According to PBEsol, BaNb₅O₈ in P4/m, #83 ((001) in-plane biaxial strain of +1.5%) has a mean atomic volume of 13.0 A^3/atom.
According to PET-MAD-S 1.6 (machine-learned potential), Be₂Mg₃SSe₄ in I4̄m2, #119 has an isotropic shear modulus μ (Hill approximation) of 27.01 GPa, a Hill-averaged Young's modulus of 70.18 GPa, an elastic stiffness c11 of 104.2 GPa, an elastic stiffness c12 of 22.11 GPa, an elastic stiffness c13 of 44.29 GPa and an elastic stiffness c33 of 95.95 GPa.